DFT results

## HfO2(-111) (monoclinic, chlorinated, terminal Cl 2.3/nm², bridging Cl 6.9/nm²), (cyclopentadienyl)tris(dimethylamido)hafnium adsorbed, 1.31 nm² cell
optB88-vdW//r²SCAN+rVV10 results
remark: not checked against measurements; includes the strain of a crowded layer
non-dissociative adsorption energy (negative if bound): -0.94 eV

## W(110), with half a layer of O in threefold hollows (2×1), bis(ethylcyclopentadienyl)ruthenium adsorbed on a full inhibitor layer of butanethiol (bound by BuSH → C4H9S* + ½ H2; 5.3 per nm²), less one molecule per cell,, 1.70 nm² cell
rev-vdW-DF2//r²SCAN+rVV10 results
remark: not checked against measurements; the reference layer relaxed to a lower form
non-dissociative adsorption energy (negative if bound): -0.65 eV

## a-SiO2 with an OH site density of 4.1 sites/nm², MoO2Cl2 adsorbed on a full inhibitor layer of phenylphosphonic acid (bound by PhPO3H2 + OH* → PC6H6O3* + H2O; 3.4 per nm²), less one molecule per cell,, 1.45 nm² cell
r²SCAN+rVV10 results
remark: not checked against measurements; one patch of a glass that a learned potential made; the slab has a lower form
non-dissociative adsorption energy (negative if bound): -1.38 eV

## Ru(0001), with a quarter layer of O in hcp hollows (2×2), MoO2Cl2 adsorbed on a full inhibitor layer of butanethiol (bound by BuSH → C4H9S* + ½ H2; 5.7 per nm²), less one molecule per cell,, 1.76 nm² cell
rev-vdW-DF2//r²SCAN+rVV10 results
remark: not checked against measurements; it binds more strongly between the inhibitors; the reference layer relaxed to a lower form
non-dissociative adsorption energy (negative if bound): -0.49 eV

## clean TiN(100), bis(ethylcyclopentadienyl)ruthenium adsorbed on a full inhibitor layer of phenylphosphonic acid (bound by PhPO3H2 → PC6H6O3* + ½ H2; 4.5 per nm²), 1.78 nm² cell
r²SCAN+rVV10 results
remark: not checked against measurements; its electronic state is in doubt
non-dissociative adsorption energy (negative if bound): -0.74 eV